{"formula": "ZrNi2O4", "sg": "P1", "xc": "r2SCAN+U", "highest magnetic moment on any atom [Bohr magnetons]": 1.68, "volume magnetization μ_0M [T]": 0.20, "ferromagnetic stabilization energy relative to the lowest competing magnetic order [meV per magnetic atom]": -39}
{"formula": "CuPd2V", "sg": "I4/mmm", "xc": "DFT (r2SCAN)", "highest magnetic moment on any atom [Bohr magnetons]": 1.76, "volume magnetization μ_0M [T]": 0.00, "absolute DOS spin polarization at E_F [%]": 0.00, "ferromagnetic stabilization energy relative to the lowest competing magnetic order [meV per magnetic atom]": -113}
{"formula": "MnMoP", "sg": "Pnma", "xc": "DFT (r2SCAN)", "highest magnetic moment on any atom [Bohr magnetons]": 2.31, "volume magnetization μ_0M [T]": 0.00, "absolute DOS spin polarization at E_F [%]": 0.00, "ferromagnetic stabilization energy relative to the lowest competing magnetic order [meV per magnetic atom]": -78}
{"formula": "FeBiCaO4", "sg": "P21/c", "xc": "r2SCAN+U", "highest magnetic moment on any atom [Bohr magnetons]": 3.70, "volume magnetization μ_0M [T]": 0.00, "ferromagnetic stabilization energy relative to the lowest competing magnetic order [meV per magnetic atom]": -4}
{"formula": "Ba2MnF7", "sg": "I4cm", "xc": "r2SCAN+U", "highest magnetic moment on any atom [Bohr magnetons]": 3.26, "volume magnetization μ_0M [T]": 0.00, "ferromagnetic stabilization energy relative to the lowest competing magnetic order [meV per magnetic atom]": -43}
{"formula": "WBi3O7", "sg": "C2", "xc": "r2SCAN+U", "highest magnetic moment on any atom [Bohr magnetons]": 0.38, "volume magnetization μ_0M [T]": 0.00, "ferromagnetic stabilization energy relative to the lowest competing magnetic order [meV per magnetic atom]": -5}
{"formula": "FeV2B2", "sg": "P4/mbm", "xc": "DFT (r2SCAN)", "highest magnetic moment on any atom [Bohr magnetons]": 2.12, "volume magnetization μ_0M [T]": 0.00, "absolute DOS spin polarization at E_F [%]": 0.00, "ferromagnetic stabilization energy relative to the lowest competing magnetic order [meV per magnetic atom]": -44}
{"formula": "MnLiF4", "sg": "C2/m", "xc": "r2SCAN+U", "remark": "the magnetic order is undecided", "highest magnetic moment on any atom [Bohr magnetons]": 3.27, "volume magnetization μ_0M [T]": 0.72, "ferromagnetic stabilization energy relative to the lowest competing magnetic order [meV per magnetic atom]": 0.0}
{"formula": "CdCuO2", "sg": "P4/mmm", "xc": "r2SCAN+U", "highest magnetic moment on any atom [Bohr magnetons]": 0.58, "volume magnetization μ_0M [T]": 0.00, "ferromagnetic stabilization energy relative to the lowest competing magnetic order [meV per magnetic atom]": -176}
{"formula": "OsBi2YO7", "sg": "Amm2", "xc": "DFT (r2SCAN)", "highest magnetic moment on any atom [Bohr magnetons]": 1.09, "volume magnetization μ_0M [T]": 0.00, "ferromagnetic stabilization energy relative to the lowest competing magnetic order [meV per magnetic atom]": -194}
{"formula": "Sr2NiRhO6", "sg": "Fm-3m", "xc": "r2SCAN+U", "highest magnetic moment on any atom [Bohr magnetons]": 1.70, "volume magnetization μ_0M [T]": 0.00, "ferromagnetic stabilization energy relative to the lowest competing magnetic order [meV per magnetic atom]": -3}
{"formula": "rutile VO2", "sg": "P42/mnm", "xc": "r2SCAN+U", "remark": "the magnetic order is undecided", "highest magnetic moment on any atom [Bohr magnetons]": 0.82, "volume magnetization μ_0M [T]": 0.39, "ferromagnetic stabilization energy relative to the lowest competing magnetic order [meV per magnetic atom]": 0.0}
{"formula": "YSrO2", "sg": "Pca21", "xc": "DFT (r2SCAN)", "remark": "the magnetic order is undecided", "highest magnetic moment on any atom [Bohr magnetons]": 0.01, "volume magnetization μ_0M [T]": 0.01, "absolute DOS spin polarization at E_F [%]": 13}
{"formula": "Pd2NiO5", "sg": "P-1", "xc": "r2SCAN+U", "highest magnetic moment on any atom [Bohr magnetons]": 1.64, "volume magnetization μ_0M [T]": 0.00, "ferromagnetic stabilization energy relative to the lowest competing magnetic order [meV per magnetic atom]": -7}
{"formula": "Co8Mn", "sg": "I4/mmm", "xc": "DFT (r2SCAN)", "highest magnetic moment on any atom [Bohr magnetons]": 3.47, "volume magnetization μ_0M [T]": 2.09, "absolute DOS spin polarization at E_F [%]": 52, "ferromagnetic stabilization energy relative to the lowest competing magnetic order [meV per magnetic atom]": 89}
{"formula": "Ni7Mn3Th2", "sg": "P-62m", "xc": "DFT (r2SCAN)", "highest magnetic moment on any atom [Bohr magnetons]": 3.45, "volume magnetization μ_0M [T]": 0.00, "absolute DOS spin polarization at E_F [%]": 0.00, "ferromagnetic stabilization energy relative to the lowest competing magnetic order [meV per magnetic atom]": -103}